Calculated properties

Al (#225), under [111] uniaxial tensile stress by r2SCAN meta-GGA -> length of the most stretched Al–Al bond at 0% tensile strain 2.820 Å, length of the most stretched Al–Al bond at 1% tensile strain 2.836 Å, length of the most stretched Al–Al bond at 2.5% tensile strain 2.861 Å, length of the most stretched Al–Al bond at 5% tensile strain 2.904 Å, length of the most stretched Al–Al bond at 7.5% tensile strain 2.948 Å, length of the most stretched Al–Al bond at 10% tensile strain 2.994 Å